{"compound": "Cs2BaSn2Te4", "space_group": "C2/m", "method": "MACE-MPA-0+D3(BJ) (machine-learned potential)", "atomic volume [A^3/atom]": 41.1}